Computed values

[r²SCAN] ScCo2Ge4 (Pnma, no. 62): average volume of scandium atoms by Bader partitioning = 10.8 Å^3, average volume of cobalt atoms by Bader partitioning = 13.0 Å^3, average volume of germanium atoms by Bader partitioning = 16.4 Å^3
[r²SCAN] Eu8In3 (P-1): average volume of europium atoms by Bader partitioning = 28.3 Å^3, average volume of indium atoms by Bader partitioning = 53.4 Å^3
[r2SCAN+U] sodium uranate(V) (NaUO3) (Pnma, no. 62): average volume of sodium atoms by Bader partitioning = 8.6 Å^3, average volume of uranium atoms by Bader partitioning = 15.5 Å^3, average volume of oxygen atoms by Bader partitioning = 15.5 Å^3
[r²SCAN] Ag5ZnGa2 (Pbam, no. 55): average volume of silver atoms by Bader partitioning = 17.5 Å^3, average volume of zinc atoms by Bader partitioning = 13.7 Å^3, average volume of gallium atoms by Bader partitioning = 15.6 Å^3